SbRuO3 (R3c), on the lattice of SbCrO3; GGA-PBEsol; density of states N(E) averaged over approximately EF ± 0.4 eV: 0.559 states/eV per atom; maximum zone-centre phonon frequency ω_max of the modelled cell: 582.0 cm^-1
Ga2Al3O8 (C2/m), -2% biaxial strain in the (010) plane; TASK; density of states N(E) averaged over approximately EF ± 0.4 eV: 0.352 states/eV per atom